Computed values

(110)Si/SiO$_2$ structure, Si atom (bonded to 3 Si at 2.35 to 2.40 Å; 2.2 Å from the defect's centre; 4.6 Å into the Si from the interface) at a Si vacancy (charge -1; spin moment 1 μB; 4.8 Å into the Si from the interface) in a stack
functional: PBEsol ΔSCF on HSE06 geometries
remark: atoms' shifts narrowly missed their lab check; one small model of the interface; the frozen core made Si's shifts 12% too large in test molecules
ΔE$_B$^initial(Si 2p) vs. the same atom without the defect: -0.39 eV